monoclinic SnTi$_3$O$_8$ (P2, No. 3), point defect S$_{O}$ (site 2 of 4), 1-in-16 replacement; PBEsol; substitution energy: 4.3 eV
ZnCoRh2Sc4 (R-3m, rhombohedral), lanthanum-for-scandium substitution (next to 1 Co, 4 Rh, 6 Sc and 3 Zn), 1/16 substitution; PBEsol; substitution energy: 1.3 eV
rock-salt ZrN (Fm-3m), Re substituting for Zr, 1 in 16; r2SCAN+rVV10; substitution energy: 5.3 eV
cubic CuBC$_4$N$_4$ (copper(I) tetracyanoborate) (P$\bar{4}$3m, No. 215), point defect Ga$_{N}$, 1-in-16 replacement; HSE06; substitution energy: 4.2 eV
orthorhombic SnAg$_2$Te$_3$ (Fdd2, No. 43), point defect Bi$_{Te}$ (site 1 of 3), 1-in-12 replacement; optB88-vdW (remark: doubtful: it includes the strain energy of another functional's geometry); substitution energy: 0.5 eV
hexagonal Ga$_2$Pd$_3$Ba (P6/mmm, No. 191), point defect Al$_{Ga}$, 1-in-12 replacement; vdW-DF2 (remark: doubtful: it includes the strain energy of another functional's geometry); substitution energy: -0.6 eV
orthorhombic Al$_3$GaSb$_4$ (Pmm2, No. 25), point defect As$_{Sb}$ (next to 3 Al and 1 Ga), 1-in-16 replacement; r2SCAN+D3(BJ)-ATM; substitution energy: -0.5 eV
hexagonal ZrTe$_2$ (zirconium(IV) telluride) (P6$_3$mc, No. 186), point defect Sb$_{Te}$ (site 2 of 2), 1-in-16 replacement; PET-OMat-S (machine-learned potential) (remark: doubtful: it includes the strain energy of another functional's geometry); substitution energy: 1.4 eV
tetragonal Pd$_6$NbSc (P4/mmm, No. 123), point defect Pt$_{Pd}$ (next to 4 Nb and 8 Pd), 1-in-24 replacement; PBEsol; substitution energy: -0.4 eV
orthorhombic Ta$_2$O$_5$ (ditantalum pentoxide) (Cmmm, No. 65), point defect Ir$_{Ta}$, 1-in-8 replacement; HSE06 (remark: doubtful: it includes the strain energy of another functional's geometry); substitution energy: 9.1 eV
MnRh2S4 (I41/amd), Pt substituting for Rh, 1 in 8; r2SCAN; substitution energy: 1.1 eV
cubic Zn$_7$Ta (Fm$\bar{3}$m, No. 225), point defect Hg$_{Zn}$ (next to 12 Zn), 1-in-28 replacement; MACE-MPA-0 (machine-learned potential); substitution energy: 0.6 eV
rhombohedral Al$_4$CoRhRu$_2$ (R3m, No. 160), point defect Cu$_{Ru}$ (8-fold site), 1-in-8 replacement; HSE06 (remark: doubtful: the cells may be in different spin or electronic states, so their differences needn't come from the stated change); substitution energy: -0.2 eV
4Hc-tantalum(IV) selenide, point defect Ti$_{Ta}$ (site 1 of 2), 1-in-16 replacement; HSE06+D3(BJ) (remark: doubtful: it includes the strain energy of another functional's geometry); substitution energy: -0.9 eV
hexagonal IrSb (P6$_3$/mmc, No. 194), point defect Ru$_{Ir}$, 1-in-24 replacement; optB86b-vdW (remark: doubtful: it includes the strain energy of another functional's geometry); substitution energy: 0.2 eV
monoclinic WTa$_3$S$_7$Se (Cm, No. 8), point defect I$_{S}$ (site 6 of 7), 1-in-21 replacement; HSE06 (remark: doubtful: it includes the strain energy of another functional's geometry); substitution energy: 0.5 eV
monoclinic Al$_3$Sc$_4$N$_7$ (C2/m, No. 12), point defect Cd$_{Al}$ (site 1 of 2), 1-in-9 replacement; PBEsol; substitution energy: 5.1 eV
AlZr$_3$C$_2$ MAX phase (P6$_3$/mmc, No. 194), point defect Sb$_{Zr}$ (6-fold site), 1-in-18 replacement; MS0 (remark: doubtful: it includes the strain energy of another functional's geometry); substitution energy: 7.0 eV
hexagonal Ca$_5$Sb$_3$ (P6$_3$/mcm, No. 193), point defect In$_{Sb}$, 1-in-12 replacement; HSE06; substitution energy: 1.9 eV
triclinic Pb$_7$S$_3$Se$_3$Te (P1, No. 1), point defect Ga$_{Pb}$ (site 2 of 7), 1-in-14 replacement; r2SCAN; substitution energy: 1.1 eV
tetragonal AlCd$_2$AgO$_4$ (I$\bar{4}$2m, No. 121), point defect Zn$_{Cd}$, 1-in-8 replacement; r2SCAN; substitution energy: -0.8 eV
LaCo5P3 (Cmcm), Cl substituting for P (6-fold site), 1 in 12; BLYP (remark: doubtful: it includes the strain energy of another functional's geometry); substitution energy: 2.9 eV
chalcopyrite copper aluminium disulphide, point defect Li$_{Cu}$, 1-in-10 replacement; MACE-MPA-0+D3(BJ) (machine-learned potential); substitution energy: -2.0 eV
RbNa2Au3Bi2 (R-3m), Cs substituting for Rb, 1 in 4; MACE-MPA-0 (machine-learned potential); substitution energy: 0.1 eV